[AM05] cubic RbCdF3: calculated Eg^dir = 4.702 eV
[DFT (PBEsol)] YTiO3 [R-3c, No. 167]: density = 5.415 g cm⁻³, average nearest-neighbour interatomic distance = 2.042 Å, unit cell dimension a = 5.531 Å, c = 12.83 Å, average Ti-site bond length (6 nearest neighbors) = 2.000 Å
[PET-OMat-S (machine-learned potential)] W15Co [Pm-3m]: V/N = 15.9 Å^3/atom
[DFT (PBEsol)] TiRuIrAl [P4mm, No. 99], [110] axis strained uniaxially by +2%: V/N = 14.0 Å^3/atom